Computed values

formula  symmetry  case  functional  remark  result
CrAgSrTe3  P21/m, No. 11  (010) facet, 8.4 Å film  r²SCAN+rVV10  doubtful: it includes the strain energy of another functional's geometry  specific surface energy 0.67 J/m^2
Ni2Sr2As2N  C2/m, No. 12  (010) facet, 7.9 Å film  HSE06  doubtful: it includes the strain energy of another functional's geometry  specific surface energy 0.86 J/m^2
α-cristobalite GeO2  P41212, No. 92  point defect Ga_Ge, 1 in 8  PBEsol+D3(BJ)  -  total spin magnetic moment of the cell 1 μ_B; largest local magnetic moment (spin contribution) 0.166 μ_B
MoWS3Se  Pmn21, No. 31  2D slab, 3 layers  r²SCAN+D3(BJ)  doubtful  VBM depth below vacuum 5.81 eV